HSE06 gives a N(O)-F(O) pair in wurtzite ZnO (P6_3mc, No. 186) (charge +1, spin 1/2, about Cs symmetry, nucleus: Zn with 1 N at 1.91 Å and 2 O at 1.92 Å, 1.91 Å from the atom with the most spin) (remark: the isotropic part lacks core polarization) an a_iso(⁶⁷Zn) of -32.9 MHz and a b(⁶⁷Zn) (hyperfine convention A∥ = a + 2b) of -2.86 MHz.